DFT results

Co6 Ni5 Pt1 (Immm) was studied in MACE-MPA-0 (machine-learned potential), where its lowest zone-centre optic mode frequency (negative when imaginary) equals 115.9 cm⁻¹.